## HgCeF₆ (Fm3̄m)
r²SCAN results
gap to the next-higher conduction band: 0.25 eV
effective mass (holes): 1.6 m₀
valence band DOS mass: 13 m₀
VB effective density of states at 300 K: 1.2e+21 cm^-3
energy spacing of the two uppermost valence bands: 0.00 eV

## LaF₃ (P6₃/mmc)
r²SCAN results
gap to the next-higher conduction band: 0.00 eV
effective mass (holes): 1.4 m₀
valence band DOS mass: 2.7 m₀
VB effective density of states at 300 K: 1.1e+20 cm^-3
energy spacing of the two uppermost valence bands: 0.35 eV

## GaNpO₆H₂ (P1̄)
r²SCAN results
gap to the next-higher conduction band: 0.50 eV
effective mass (holes): 2.0 m₀
valence band DOS mass: 2.2 m₀
VB effective density of states at 300 K: 8.5e+19 cm^-3
energy spacing of the two uppermost valence bands: 0.67 eV

## Ti₂HfCeO₈ (I4̄)
r²SCAN results
gap to the next-higher conduction band: 0.00 eV
effective mass (holes): 1.9 m₀
valence band DOS mass: 4.9 m₀
VB effective density of states at 300 K: 2.7e+20 cm^-3
energy spacing of the two uppermost valence bands: 0.00 eV

## NpYK₂O₆ (Fm3̄m)
r²SCAN results
gap to the next-higher conduction band: 0.81 eV
effective mass (holes): 2.7 m₀
valence band DOS mass: 24 m₀
VB effective density of states at 300 K: 3e+21 cm^-3
energy spacing of the two uppermost valence bands: 0.00 eV

## UK₂B₂O₇ (C2/c)
r²SCAN results
gap to the next-higher conduction band: 0.00 eV
effective mass (holes): 3.1 m₀
valence band DOS mass: 3.8 m₀
VB effective density of states at 300 K: 1.9e+20 cm^-3
energy spacing of the two uppermost valence bands: 0.00 eV

## NbK₃F₈ (P6₃mc)
r²SCAN results
gap to the next-higher conduction band: 0.00 eV
effective mass (holes): 4.9 m₀
valence band DOS mass: 11 m₀
VB effective density of states at 300 K: 9.5e+20 cm^-3
energy spacing of the two uppermost valence bands: 0.42 eV